DFT results

We ran r2SCAN+U on Ge2VO6 in C2/c and found that its ρ is 4.28 g/cm3 and its energy above the convex hull of competing phases is 97 meV per atom.
When Mg8CrIr7F48 in R-3 is calculated with HSE06, the ρ is 4.91 g/cm3 and the energy above the convex hull of competing phases is 4 meV per atom.
We ran r²SCAN on Nb3SnC in Cmcm and found that its ρ is 8.33 g/cm3, its energy above the convex hull of competing phases is 18 meV per atom, its energy of cohesion is 6.45 eV atom⁻¹ and its DOS(E_F) is 0.55 per eV per atom.
When Hf5ZrC4 in C2/m is calculated with r²SCAN, the ρ is 11.41 g/cm3, the energy above the convex hull of competing phases is 78 meV per atom, the energy of cohesion is 7.68 eV atom⁻¹ and the DOS(E_F) is 0.59 per eV per atom.
We ran r²SCAN on Ti2GaC MAX phase in P63/mmc and found that its ρ is 5.41 g/cm3, its energy above the convex hull of competing phases is -18 meV per atom, its energy of cohesion is 5.80 eV atom⁻¹ and its DOS(E_F) is 0.31 per eV per atom.
We ran r²SCAN on K2NiF4-type Sr2TiO4 and found that its ρ is 5.01 g/cm3, its energy above the convex hull of competing phases is -11 meV per atom and its energy of cohesion is 6.14 eV atom⁻¹. Measurements on it find a density of 4.7 g/cm³.
We ran r2SCAN+rVV10 on A15 Mo3Os in Pm-3n and found that its ρ is 13.03 g/cm3, its energy above the convex hull of competing phases is 30 meV per atom, its energy of cohesion is 6.64 eV atom⁻¹ and its DOS(E_F) is 0.90 per eV per atom. Experiment gives it a density of 13.1 g/cm³ (approximate).
When LiZr36 in P-3m1 (NSP calculation) is calculated with r²SCAN, the ρ is 6.34 g/cm3, the energy of cohesion is 5.50 eV atom⁻¹ and the DOS(E_F) is 0.948 per eV per atom.
When CaTaO2N in Pna2_1 is calculated with r²SCAN, the ρ is 7.21 g/cm3, the energy above the convex hull of competing phases is 41 meV per atom and the energy of cohesion is 6.73 eV atom⁻¹.
When TaFeP in Pnma is calculated with r²SCAN, the ρ is 11.94 g/cm3, the energy above the convex hull of competing phases is -46 meV per atom, the energy of cohesion is 6.05 eV atom⁻¹ and the DOS(E_F) is 0.23 per eV per atom.
We ran r²SCAN on AcMg9Ag2 in I4_1/amd and found that its ρ is 3.95 g/cm3, its energy above the convex hull of competing phases is -11 meV per atom, its energy of cohesion is 2.21 eV atom⁻¹ and its DOS(E_F) is 0.39 per eV per atom.
We ran r²SCAN on ScTi2Ir2 in I4/mmm and found that its ρ is 9.47 g/cm3, its energy above the convex hull of competing phases is 131 meV per atom, its energy of cohesion is 6.32 eV atom⁻¹ and its DOS(E_F) is 1.07 per eV per atom.